Computed values

* gallium aluminum arsenide (Ga₇AlAs₈) in Cm, -1% biaxial strain parallel to (100): PET-OMAD-S (machine-learned potential) volume 22.4 Å³ per atom